With HSE06 (PySCF), we obtain for the insertion of AlH into H3Ge-OH a binding energy of the pre-reaction complex of 57.68 kJ mol⁻¹, a ΔE‡ for insertion of -40.73 kJ mol⁻¹ and a ΔE of reaction of -262.85 kJ mol⁻¹.
With CCSD(T) (PySCF, jul-cc-pV(D+d)Z), we obtain for the insertion of AlCl into H3CH2Si-NHSiH3 a binding energy of the pre-reaction complex of 26.74 kJ mol⁻¹, a ΔE‡ for insertion of 77.61 kJ mol⁻¹ and a ΔE of reaction of -98.26 kJ mol⁻¹.
With CCSD(T) (PySCF, jul-cc-pV(D+d)Z), we obtain for H₃Si–Cl bond insertion by AlBr a binding energy of the pre-reaction complex of 10.34 kJ mol⁻¹, a ΔE‡ for insertion of 86.87 kJ mol⁻¹ and a ΔE of reaction of -118.87 kJ mol⁻¹.
With OrbMol (a learned potential, on PBE0 structures), we obtain for the oxidative addition of the H₃CH₂Si–SH bond to Ga(CH₃) a binding energy of the pre-reaction complex of 15.00 kJ mol⁻¹, a ΔE‡ for insertion of 57.48 kJ mol⁻¹ and a ΔE of reaction of -106.67 kJ mol⁻¹.
Calculations on the insertion of AlCl into H3Si-I with OrbMol (a learned potential, on PBE0 structures) yield a binding energy of the pre-reaction complex of 17.17 kJ mol⁻¹ and a ΔE of reaction of -123.80 kJ mol⁻¹.
Calculations on the insertion of BCl into H3Ge-Cl with MP2 (Psi4) yield a binding energy of the pre-reaction complex of 8.96 kJ mol⁻¹, a ΔE‡ for insertion of 33.59 kJ mol⁻¹ and a ΔE of reaction of -287.60 kJ mol⁻¹.
With OrbMol (a learned potential, on PBE0 structures), we obtain for the oxidative addition of the H₃Si–PH₂ bond to C(OH)(NH₂) a binding energy of the pre-reaction complex of 17.48 kJ mol⁻¹, a ΔE‡ for insertion of 50.42 kJ mol⁻¹ and a ΔE of reaction of -89.44 kJ mol⁻¹.
Calculations on H₃Ge–Cl bond insertion by AlF with CCSD(T) at the basis limit yield a binding energy of the pre-reaction complex of 15.24 kJ mol⁻¹, a ΔE‡ for insertion of 65.29 kJ mol⁻¹ and a ΔE of reaction of -175.01 kJ mol⁻¹.
With CCSD(T) at the basis limit, we obtain for the oxidative addition of the F₃Si–NH₂ bond to AlCl a binding energy of the pre-reaction complex of 12.93 kJ mol⁻¹, a ΔE‡ for insertion of 84.23 kJ mol⁻¹ and a ΔE of reaction of -69.95 kJ mol⁻¹.
With CCSD(T) at the basis limit, we obtain for the insertion of AlCl into H3Si-PH2 a binding energy of the pre-reaction complex of 12.62 kJ mol⁻¹, a ΔE‡ for insertion of 93.15 kJ mol⁻¹ and a ΔE of reaction of -94.12 kJ mol⁻¹.
With MP2 (PySCF), we obtain for the oxidative addition of the H₃Si–SH bond to SiH(OH) a binding energy of the pre-reaction complex of 30.61 kJ mol⁻¹, a ΔE‡ for insertion of 5.53 kJ mol⁻¹ and a ΔE of reaction of -194.56 kJ mol⁻¹.
With ωB97M-V (Psi4), we obtain for the insertion of SnH(CH3) into H3Sn-Cl a binding energy of the pre-reaction complex of 41.33 kJ mol⁻¹, a ΔE‡ for insertion of -13.69 kJ mol⁻¹ and a ΔE of reaction of -139.55 kJ mol⁻¹.
With CCSD(T) at the basis limit, we obtain for the oxidative addition of the H₃Ge–NH₂ bond to SiBr₂ a binding energy of the pre-reaction complex of 103.11 kJ mol⁻¹, a ΔE‡ for insertion of -20.97 kJ mol⁻¹ and a ΔE of reaction of -223.30 kJ mol⁻¹.
With CCSD(T) at the basis limit, we obtain for the oxidative addition of the H₃Ge–OSiH₃ bond to SiFCl a binding energy of the pre-reaction complex of 52.96 kJ mol⁻¹, a ΔE‡ for insertion of -20.95 kJ mol⁻¹ and a ΔE of reaction of -254.58 kJ mol⁻¹.
Calculations on H₃Si–F bond insertion by AlF with CCSD(T) at the basis limit yield a binding energy of the pre-reaction complex of 12.02 kJ mol⁻¹, a ΔE‡ for insertion of 73.31 kJ mol⁻¹ and a ΔE of reaction of -115.59 kJ mol⁻¹.
Calculations on the oxidative addition of the H₃Ge–SH bond to AlI with HSE06 (Psi4) yield a binding energy of the pre-reaction complex of 22.63 kJ mol⁻¹, a ΔE‡ for insertion of 52.62 kJ mol⁻¹ and a ΔE of reaction of -160.49 kJ mol⁻¹.
Calculations on the oxidative addition of the H₃Sn–OH bond to AlF with OrbMol (a learned potential, on PBE0 structures) yield a binding energy of the pre-reaction complex of 84.13 kJ mol⁻¹, a ΔE‡ for insertion of -47.34 kJ mol⁻¹ and a ΔE of reaction of -133.87 kJ mol⁻¹.
Calculations on the oxidative addition of the H₃Ge–NH₂ bond to P(NH₂) with MP2 (PySCF) yield a binding energy of the pre-reaction complex of 64.18 kJ mol⁻¹, a ΔE‡ for insertion of -43.18 kJ mol⁻¹ and a ΔE of reaction of -227.36 kJ mol⁻¹.
Calculations on the oxidative addition of the H₃Si–OCH₃ bond to AlH with r2SCAN (PySCF) yield a binding energy of the pre-reaction complex of 66.38 kJ mol⁻¹, a ΔE‡ for insertion of -34.14 kJ mol⁻¹ and a ΔE of reaction of -190.87 kJ mol⁻¹.
With CCSD(T) at the basis limit, we obtain for H₃CH₂Si–Cl bond insertion by SiH(NH₂) a binding energy of the pre-reaction complex of 9.69 kJ mol⁻¹, a ΔE‡ for insertion of 36.58 kJ mol⁻¹ and a ΔE of reaction of -155.47 kJ mol⁻¹.
With ωB97M-V (Psi4), we obtain for H₃Ge–Cl bond insertion by Ga(CH₃) a binding energy of the pre-reaction complex of 14.36 kJ mol⁻¹, a ΔE‡ for insertion of 38.58 kJ mol⁻¹ and a ΔE of reaction of -146.55 kJ mol⁻¹.
Calculations on the insertion of SiF(NH2) into H3Ge-NH2 with OrbMol (a learned potential, on PBE0 structures) yield a binding energy of the pre-reaction complex of 39.00 kJ mol⁻¹, a ΔE‡ for insertion of 15.90 kJ mol⁻¹ and a ΔE of reaction of -194.36 kJ mol⁻¹.
With CCSD(T) at the basis limit, we obtain for the oxidative addition of the H₃Si–OH bond to AlCl a binding energy of the pre-reaction complex of 30.83 kJ mol⁻¹, a ΔE‡ for insertion of 42.94 kJ mol⁻¹ and a ΔE of reaction of -121.95 kJ mol⁻¹.
With CCSD(T) at the basis limit, we obtain for the insertion of SiHCl into Cl2HSi-NH2 a binding energy of the pre-reaction complex of 72.59 kJ mol⁻¹, a ΔE‡ for insertion of -19.99 kJ mol⁻¹ and a ΔE of reaction of -176.28 kJ mol⁻¹.